Calculated properties

When the point defect Be<sub>Si</sub> in beta-silicon nitride [P6<sub>3</sub>/m] (q = -2) is calculated with DFT (r2SCAN), the d(Be–N) to the closest N atom is 1.73 angstrom, the bond-stretching force constant k between Be and its nearest N neighbor is 3.8 eV/Å², the interatomic distance r_Be–N (2nd nearest N) is 1.75 angstrom, the radial Be–N force constant k<sub>r</sub> (2nd closest neighbouring N atom) is 3.4 eV/Å², the Be–N distance (3rd to 4th nearest N atoms) is 1.75 angstrom and the radial force constant per pair for the 3rd to 4th shortest Be–N distances is 3.1 eV/Å².
We ran DFT (r2SCAN) on the point defect Be<sub>B</sub> in boron nitride (BN) [F-43m] (q = -1) and found that its beryllium–nitrogen distance for the 4 closest nitrogen neighbors is 1.65 angstrom and its Be–N stretching force constant for the 4 nearest N neighbors is 8.8 eV/Å².